crystal & space group & functional & mean atomic volume [Å³/atom] \\
\hline
SnTe₂ (tin ditelluride) & P6₃/mmc & DFT-LDA & 30.5 \\